Calculated properties

HSE run on Ge-I, (P(Ge)–F(i)) defect complex, in its lowest form at each charge finished: lowest eigenvalue of the elastic dipole tensor in charge state 0 (positive for lattice expansion) = 1.0 eV, P2 (q = 0), elastic dipole tensor eigenvalue with P1 ≤ P2 ≤ P3 (positive for expansion) = 1.0 eV, highest principal component of the elastic dipole tensor, P_max (charge state 0, positive for expansion of the host) = 1.9 eV
transition-state theory on r2SCAN+rVV10 (no better than guessing on published processes) run on clean platinum (111) versus OH-terminated amorphous SiO2 (4.1 OH/nm²), initial uptake of MoCl5 after the inhibitor (dimethylamino)trimethylsilane (100 Pa; a layer with a one-molecule gap in each cell wherever it stays), precursor at 10 Pa (remark: this method missed its lab check on sticking probabilities; first steps on ideal surfaces, not a film's selectivity; one patch of a glass that a learned potential made; the slab has a lower form; this approach missed its lab check on selectivity; uptake on Pt(111) may be too high) finished: log10 of the uptake rate ratio of Pt(111) to SiO2 at 250 °C = 6.2
binary-encounter-Bethe (BEB) theory on Hartree-Fock orbitals with an ωB97M-V threshold run on gaseous SeO3, name: selenium trioxide (remark: not checked against measurements) finished: total electron-impact ionization cross section at 200 eV = 5.77 Å², total electron-impact ionization cross section at 500 eV = 3.63 Å², total electron-impact ionization cross section at 1000 eV = 2.26 Å²
transition-state theory on HSE06-D3(BJ)//r2SCAN+rVV10 with a CCSD(T) cluster correction run on amorphous SiO2 bearing 2.1 trimethylsiloxy groups and 2.1 OH groups per nm², etch step (*O)3Si(OSi(CH3)3) + HCl(g) → (*O)2SiCl(OSi(CH3)3) + *OH (HCl breaking the Si-O back bond), at the Si that starts bonded to O at 1.59, O at 1.61, O at 1.65 and O at 1.65 Å, whose 1.65 Å bond breaks, 1.45 nm² cell (remark: r2SCAN+rVV10 missed its lab check on barriers; one patch of a glass that a learned potential made; one site of one small amorphous model) finished: base-10 logarithm of the reaction rate in s⁻¹ per unoccupied site, starting from the gaseous reactant at 1 Torr and 25 °C = -24.0, base-10 logarithm of the reaction rate in s⁻¹ per unoccupied site, starting from the gaseous reactant at 1 Torr and 250 °C = -12.6, base-10 logarithm of the reaction rate in s⁻¹ per unoccupied site, starting from the gaseous reactant at 1 Torr and 600 °C = -6.5, log10(k/s⁻¹) for barrier crossing from the adsorbed state at 25 °C = -19.5, log10(k/s⁻¹) for barrier crossing from the adsorbed state at 250 °C = -6.0, log10(k/s⁻¹) for barrier crossing from the adsorbed state at 600 °C = 1.2
LAK on r2SCAN geometries run on Sn-doped InGaZnO4 (R3m, 4% of Ga sites, 4.9×10²⁰ cm⁻³), crystal with Ga and Zn in separate layers, periodic array of neutral dopants, at the undoped r2SCAN lattice, no spin-orbit coupling (remark: the same calculation in HSE06 missed its lab check) finished: calculated band gap change of the undoped host at the same electron concentration in a jellium background = 0.006 eV, optical band gap widening (undoped host, same electron concentration, jellium background) = 0.773 eV, conductivity effective mass of the undoped host with an equal electron concentration in jellium = 0.359 m0, unscreened plasma energy Ep of the undoped host with an equal conduction-electron density on a uniform positive background = 1.37 eV
optB88-vdW//rev-vdW-DF2 run on dissociation of adsorbed BBB into adsorbed B2 and B on Mo(321) (remark: the same calculation in rev-vdW-DF2 missed its lab check) finished: Ea from the adsorbed reactant = 1.25 eV
r2SCAN with HSE06 band edges run on SnZn2O4 (P4122), Au(Zn) defect, on the 4c site with 4 O neighbours at a mean 1.99 Å (remark: a further charge may be stable; this method missed its lab check) finished: most positive stable charge = 2 e, lower end of the stable charge-state range = -1 e
HSE run on interstitial O2 molecule in 2:3:1 amorphous In-Ga-Zn oxide (ratio In:Ga:Zn), at a site beside a void where it rests at charge 0 as a triplet O2 molecule, with O bonded to In at 2.53 Å, and O bonded to no metal (remark: a learned potential made the glass; not checked against measurements, and a related check on crystals missed; one site in one model) finished: Ec − ε(0/2-) = 0.79 eV, Ec − ε(0/-) = 0.94 eV, Ec − ε(-/2-) = 0.63 eV